Simulation summary

Sr2B2O5 in P21/c
functional: r2SCAN meta-GGA
energy separation ΔE to the next valence band: 0.00 eV

monoclinic Sc₆Ge₂AsTe₃ in C2/m
functional: r2SCAN meta-GGA
colour parameter L*: 69
colour parameter a*: 5
CIELAB b* (+ yellow, − blue): 0.00
colour coordinate C* (CIELAB): 5

L12 NbRu3 in Pm-3m
functional: r2SCAN meta-GGA
V_zz(Nb): 0.00 ×10²¹ V/m²
V_zz(Ru): -0.88 ×10²¹ V/m²
electric field gradient asymmetry η at the ruthenium nucleus: 0.00
unsigned quadrupole coupling constant (QCC) of Ru: 9.81 MHz
Ru NQR frequency ν_NQR (highest line): 2.94 MHz

Mg14ZrCu in P-6m2
functional: r2SCAN meta-GGA
imaginary part of the dielectric constant due to interband transitions at 3 eV: 8.0
imaginary part of the dielectric constant due to interband transitions at 5 eV: 1.5

Y2Zn6In in P-3m1
functional: r2SCAN meta-GGA
n(In 5p) per atom summed over filled states: 3.2
barycentre of the filled part of the In 5p band referenced to the Fermi energy: -2.91 eV

monoclinic Ta-Nb-Rh-Sn compound TaNbRh₂Sn₂ in Pm
functional: r2SCAN meta-GGA
n(Sn 5s) per atom summed over filled states: 1.3
tin 5s band centre (filled states only, valence band top at zero): -7.53 eV
n(Sn 5p) per atom summed over filled states: 2.9
tin 5p band centre (filled states only, valence band top at zero): -2.50 eV

monoclinic TcTl₂Br₄Cl₂ in C2/m
functional: r²SCAN+rVV10
formation energy relative to the convex hull: 0.0 meV/atom
cohesive energy of the solid: 3.17 eV/atom
volumetric mass density: 5.85 g cm⁻³
DFT+SOC formation energy: -0.914 eV/atom

rhombohedral Ag₁₂TeO₇ in R3̄
functional: r2SCAN meta-GGA
colour parameter L*: 61
colour parameter a*: -2
CIELAB b* (+ yellow, − blue): 0.00
colour coordinate C* (CIELAB): 2

alpha-Zr(HPO₄)₂·H₂O
functional: r²SCAN+rVV10 shifted to the HSE06 gap
static refractive index n(0): 1.63
high-frequency dielectric constant: 2.67
n(589 nm): 1.65
long-wavelength birefringence: 0.027
birefringence at a wavelength of 589 nm: 0.029
V-number: 58

orthorhombic Sn₃Se₂S in Immm
functional: HSE06 hybrid DFT
bandgap calculated with spin–orbit coupling (SOC): 0.18 eV

monoclinic PmBiO₄ (promethium bismuth oxide) in C2/c
functional: r2SCAN meta-GGA
density of states effective mass for electrons: 0.38 mₑ
effective density of states for electrons at room temperature: 6e+18 cm^-3
energy difference between the first and second conduction bands: 1.27 eV
effective mass of holes: 4.0 mₑ
DOS effective mass m*_DOS (holes): 4.2 mₑ
effective density of states in the valence band at room temperature: 2.1e+20 cm^-3

monoclinic Na₃PuTi₂Te₆ (sodium plutonium titanium telluride) in C2/m
functional: r²SCAN+rVV10
first-neighbor distance r(Ti–Te): 2.85 Å
first-neighbor distance r(Na–Te): 3.07 Å
first-neighbor distance r(Pu–Te): 3.09 Å

rhombohedral NiMn₅P₆O₂₄ in R3
functional: r²SCAN+U shifted to the HSE06 gap
index of refraction at 589 nm for light polarized perpendicular to the c-axis: 2.13
n (E ∥ c, λ = 589 nm): 2.15

hexagonal SrCu₂Ge (strontium copper germanide) in P6₃/mmc
functional: r2SCAN meta-GGA
ε_1 at 633 nm: -4.7
imaginary dielectric function ε_2(633 nm): 14

orthorhombic Ca-Ni-Ag compound Ca₆Ni₂Ag in Immm
functional: r2SCAN meta-GGA
density of states at the Fermi level: 0.67 per eV per atom

tetragonal GdPdSb₂ (gadolinium palladium antimonide) in P4/nmm
functional: r2SCAN meta-GGA
bulk modulus K: 72 GPa

α-quartz germanium oxide in P3₁21
functional: r2SCAN meta-GGA
hole effective mass in the ab plane: 14 mₑ
hole effective mass along [001]: 4.4 mₑ

monoclinic Ti-Ir-In compound Ti₄Ir₂In₅ in P2/m
functional: r2SCAN meta-GGA
n(Ti 3d) per atom summed over filled states: 2.9
barycentre of the filled part of the Ti 3d band referenced to the Fermi energy: -2.09 eV
n(Ir 5d) per atom summed over filled states: 7.9
barycentre of the filled part of the Ir 5d band referenced to the Fermi energy: -3.67 eV
n(In 5s) per atom summed over filled states: 1.1
barycentre of the filled part of the In 5s band referenced to the Fermi energy: -6.06 eV

orthorhombic MgNiPdO₄ (magnesium nickel palladium oxide) in Imma
functional: r²SCAN+U
site-averaged Ni spin moment (incl. induced contributions): 2 μ_B

orthorhombic La-Rh-Bi compound La₂Rh₄Bi₃ in Cmce
functional: r2SCAN meta-GGA
first-neighbor distance r(Rh–Bi): 2.75 Å
first-neighbor distance r(La–Rh): 2.90 Å

tetragonal SrPdN (strontium palladium nitride) in P4₂/mmc
functional: r2SCAN meta-GGA
avg. Bader charge (Sr): 1.46 e
avg. Bader charge (Pd): -0.13 e
avg. Bader charge (N): -1.33 e

Cs2TlAsBr6 in Fm-3m
functional: r²SCAN+rVV10
formation energy relative to the convex hull: 34 meV/atom
cohesive energy of the solid: 2.82 eV/atom
volumetric mass density: 4.64 g cm⁻³
DFT+SOC formation energy: -1.215 eV/atom

Na3GdCl6 in R3
functional: r²SCAN+rVV10 shifted to the HSE06 gap
static refractive index n(0): 1.60
high-frequency dielectric constant: 2.56
n(589 nm): 1.62
long-wavelength birefringence: 0.002
birefringence at a wavelength of 589 nm: 0.002
V-number: 56

orthorhombic HfZr₂C₂ (hafnium zirconium carbide) in Immm
functional: r2SCAN meta-GGA
spectral reflectance R(λ) at 450 nm: 36 %
spectral reflectance R(λ) at 550 nm: 41 %
spectral reflectance R(λ) at 633 nm: 47 %
spectral reflectance R(λ) at 650 nm: 47 %

trigonal NiAuAs₂ (nickel gold arsenide) in P3̄m1
functional: r2SCAN meta-GGA
bulk modulus K: 122 GPa

Ag3InBr2Cl6 in C2/m
functional: HSE06 hybrid DFT
calculated smallest direct band-gap energy E_g,dir: 0.73 eV

rhombohedral Na₄Pm₃YS₈ (sodium promethium yttrium sulfide) in R3̄m
functional: r2SCAN meta-GGA
electron mass m* in the basal (ab) plane: 0.58 mₑ
electron effective mass m_e* along the c direction: 0.80 mₑ

rhombohedral La-Au-Al compound La₃Au₂Al₇ in R3̄m
functional: r2SCAN meta-GGA
C11: 146 GPa
C12: 42.3 GPa
C13: 59.3 GPa
C33: 154 GPa
C44: 58.2 GPa
C14: -7.6 GPa

orthorhombic NaCrTiO₄ (sodium chromium titanium oxide) in Imma
functional: r²SCAN+U
formation energy relative to the convex hull: 47 meV/atom
volumetric mass density: 3.91 g cm⁻³

trigonal CaLa₂Mn₃O₉ (calcium lanthanum manganese oxide) in P3̄c1
functional: r²SCAN+U
first-neighbor distance r(Mn–O): 1.95 Å
first-neighbor distance r(Ca–O): 2.38 Å
first-neighbor distance r(La–O): 2.44 Å

tetragonal Rh₂CrGe (rhodium chromium germanide) in I4/mmm
functional: r2SCAN meta-GGA
imaginary part of the dielectric constant due to interband transitions at 0.5 eV: 25
imaginary part of the dielectric constant due to interband transitions at 0.75 eV: 13
imaginary part of the dielectric constant due to interband transitions at 1 eV: 14
imaginary part of the dielectric constant due to interband transitions at 1.25 eV: 34
imaginary part of the dielectric constant due to interband transitions at 1.5 eV: 40
imaginary part of the dielectric constant due to interband transitions at 2 eV: 38

rhombohedral Sr₆Nb₇O₂₁ (strontium niobium oxide) in R3̄
functional: r2SCAN meta-GGA
4d-projected local density of states at the Fermi level per eV per strontium atom: 0.034
4d-projected local density of states at the Fermi level per eV per niobium atom: 0.90
2p-projected local density of states at the Fermi level per eV per oxygen atom: 0.045